{"compound": "Si2C3", "space_group": "C2/m", "system": "+2% [100] uniaxial strain, lateral dimensions fixed", "method": "GLLB-SC", "electron band mass [mₑ]": 0.60}